Relaxed structures from a DFT study of these cases:
- MoCl5 adsorbed on a full inhibitor layer of butylphosphonic acid (bound by BuPO3H2 → PC4H10O3* + H*; 2.8 per nm²) on wurtzite CoO(0001) with 5.7 bridging OH per nm² (a model of cobalt's native oxide)
- the reaction [C4H9O3P]H* + MoCl5 → [C4H9O3P]MoCl4* + HCl at a full inhibitor layer of butylphosphonic acid (bound by BuPO3H2 → PC4H10O3* + H*; 2.8 per nm²) on wurtzite CoO(0001) with 5.7 bridging OH per nm² (a model of cobalt's native oxide)
- the reaction MoCl5 → MoCl4* + Cl* at a full inhibitor layer of butylphosphonic acid (bound by BuPO3H2 → PC4H10O3* + H*; 2.8 per nm²) on wurtzite CoO(0001) with 5.7 bridging OH per nm² (a model of cobalt's native oxide)
- MoCl5 adsorbed on a full inhibitor layer of butylphosphonic acid (bound by BuPO3H2 → PC4H10O3* + H*; 2.8 per nm²), less one molecule per cell, on wurtzite CoO(0001) with 5.7 bridging OH per nm² (a model of cobalt's native oxide)
- the reaction MoCl5 → MoCl4* + Cl* at a full inhibitor layer of butylphosphonic acid (bound by BuPO3H2 → PC4H10O3* + H*; 2.8 per nm²), less one molecule per cell, on wurtzite CoO(0001) with 5.7 bridging OH per nm² (a model of cobalt's native oxide)
- the reaction [C4H9O3P]* + MoCl5 → Cl* + [C4H9O3P]MoCl4* at a full inhibitor layer of butylphosphonic acid (bound by BuPO3H2 → PC4H10O3* + H*; 2.8 per nm²), less one molecule per cell, on wurtzite CoO(0001) with 5.7 bridging OH per nm² (a model of cobalt's native oxide)

They can include metastable forms and reference structures, such as a clean host or a free molecule. Learned potentials proposed many of the starting structures, and made any amorphous part.

A slab (C12Cl5Co48H49MoO65P3, net moment 2.1 μB), relaxed in r2SCAN+rVV10 with the first 40 atoms held:
183
Lattice="12.7368 0 0 -6.3684 11.0304 0 0 0 27.5" pbc="T T F"
H 1.754 0.906 6
H 8.122 0.905 6.001
H 0.161 3.662 6
H 6.529 3.664 6.001
H -1.429 6.42 6.001
H 4.937 6.42 6
H -3.023 9.176 6.001
H 3.343 9.177 6.001
O 1.616 0.841 6.953
O 7.983 0.842 6.953
O 4.662 0.851 7.036
O 11.029 0.853 7.035
O 0.023 3.599 6.952
O 3.07 3.609 7.035
O 6.391 3.6 6.953
O 9.437 3.61 7.036
O -1.568 6.356 6.953
O 1.477 6.366 7.035
O 4.799 6.357 6.953
O 7.845 6.368 7.035
O -3.161 9.113 6.953
O -0.115 9.124 7.035
O 3.206 9.114 6.953
O 6.253 9.125 7.036
Co -0.131 1.685 7.573
Co 6.237 1.686 7.574
Co -1.722 4.443 7.574
Co 4.645 4.444 7.574
Co -3.314 7.199 7.574
Co 3.053 7.201 7.574
Co -4.906 9.958 7.574
Co 1.461 9.959 7.574
Co 3.227 1.888 7.74
Co 9.595 1.89 7.74
Co 1.635 4.645 7.739
Co 8.002 4.647 7.74
Co 0.044 7.403 7.741
Co 6.411 7.405 7.739
Co -1.549 10.16 7.74
Co 4.818 10.162 7.739
O -0.01 1.839 9.534
O -1.641 4.558 9.532
O 4.76 4.59 9.535
O -3.229 7.364 9.521
O 3.131 7.36 9.529
O -4.796 10.131 9.527
O 1.543 10.114 9.542
O 6.348 1.831 9.55
O 3.168 1.83 9.692
O 9.463 1.799 9.666
O 1.524 4.563 9.677
O 7.898 4.568 9.683
O 6.299 7.35 9.661
O -0.081 7.353 9.673
O -1.624 10.117 9.684
O 4.697 10.076 9.662
Co 11.112 0.924 10.198
Co -1.687 6.389 10.211
Co 1.549 6.439 10.237
Co 4.688 6.414 10.228
Co 7.92 6.446 10.236
Co -3.239 9.184 10.235
Co 6.347 9.218 10.229
Co 1.547 0.91 10.258
Co 4.788 0.935 10.34
Co 7.873 0.878 10.345
Co -0.086 3.645 10.283
Co 6.294 3.632 10.306
Co 3.17 3.701 10.272
Co 9.515 3.651 10.28
Co -0.016 9.212 10.318
Co 3.078 9.173 10.28
O 11.121 0.925 12.12
O -1.691 6.306 12.147
O 1.628 0.898 12.229
O -0.072 3.618 12.249
O 9.452 3.605 12.217
O 3.146 3.776 12.222
O 1.486 6.441 12.176
O 4.734 6.427 12.171
O 7.859 6.498 12.172
O -3.179 9.144 12.178
O 3.137 9.143 12.224
O 6.363 9.263 12.163
O 7.936 0.819 12.283
O 4.781 0.958 12.289
O 6.293 3.594 12.272
O -0.03 9.185 12.27
Co -0.138 7.325 12.732
Co 0.001 1.769 12.847
Co 3.193 1.904 12.809
Co 1.5 4.603 12.834
Co 7.871 4.635 12.769
Co -3.233 7.315 12.821
Co 3.124 7.301 12.838
Co 6.27 7.429 12.82
Co 4.742 10.111 12.782
Co 9.522 1.773 12.874
Co -1.688 4.497 12.943
Co 4.772 4.613 12.928
Co -4.738 10.093 12.862
Co -1.622 10.114 12.917
Co 6.392 1.785 13.148
Co 1.566 10.031 13.116
O 6.439 0.01 14.407
O -0.354 1.551 14.706
O 8.11 4.983 14.695
O 2.841 6.911 14.745
O -0.416 7.2 14.729
O 6.205 7.569 14.741
O 9.831 1.424 14.775
O 7.347 2.489 14.788
O -2.095 4.681 14.837
O 1.214 5.066 14.774
O 5.13 5.224 14.794
O -3.087 6.997 14.751
O -4.777 9.563 14.756
O 4.805 10.333 14.753
H 1.945 5.84 14.888
H 5.665 6.079 14.912
H -1.395 7.212 14.895
H 7.471 8.715 14.936
O 2.301 9.462 14.948
O -2.102 9.974 14.857
Cl 3.164 2.587 14.981
H 7.59 3.433 14.959
H -0.096 6.315 15.006
H 5.574 8.239 15.042
H 2.443 8.477 15.029
H 3.222 9.822 15.002
H 8.09 1.945 15.112
P 11.168 0.788 15.237
H 3.648 6.566 15.154
H -3.888 9.551 15.16
P 9.439 5.539 15.252
H 1.403 4.354 15.405
P -0.887 10.622 15.535
H 5.295 4.629 15.565
H 0.433 8.796 16.202
O 5.093 0.854 16.37
C -0.148 9.537 16.746
C 11.259 0.81 17.018
H -0.767 2.845 17.028
C 9.285 5.598 17.032
H 7.288 6.41 16.973
H -1.964 8.411 17.015
H -4.198 7.619 17.186
H 12.196 0.305 17.275
H 0.555 10.145 17.322
Cl 2.308 0.211 17.429
H 10.435 0.213 17.422
Mo 3.894 1.932 17.409
H 10.265 2.682 17.404
Cl 5.57 3.678 17.357
H 9.014 4.591 17.364
H -2.468 5.821 17.457
C 8.232 6.611 17.488
C 11.248 2.234 17.58
C -1.179 8.845 17.643
H -0.116 6.98 17.832
Cl 2.271 3.514 17.881
H -1.672 9.578 18.289
C -0.543 7.745 18.493
H 6.004 7.412 18.934
H 1.393 8.648 18.914
C 8.001 6.581 18.993
C -1.15 2.278 19.064
H -0.509 4.347 19.068
H -1.334 7.25 19.066
H 7.279 8.619 19.147
H -0.151 1.854 19.208
H 7.676 5.577 19.286
C 6.963 7.609 19.421
Cl 4.575 1.402 19.5
H -2.198 4.12 19.536
H -3.788 6.769 19.512
C 0.529 8.249 19.45
H 10.891 1.639 19.619
C -1.194 3.696 19.618
H 0.889 7.446 20.094
H 0.136 9.044 20.089
H 6.798 7.589 20.499
H -0.906 3.724 20.67
